Calculated properties

[DFT (LDA)] ordered ZnS0.5Te0.5 in #156, -2.25% equibiaxial strain in (11-20), other strain components zero: energy relative to the unstrained structure = 11.94 meV/atom, average of the two in-plane principal stresses (tension taken as positive) = -3.878 GPa
[PET-OMat-S+D3(BJ) (machine-learned potential)] Cs2MnS2 in Ibam, -0.75% uniaxial strain along [001]: energy relative to the unstrained structure = 0.247 meV/atom, longitudinal stress in uniaxial tension (+) or compression (−) = -0.327 GPa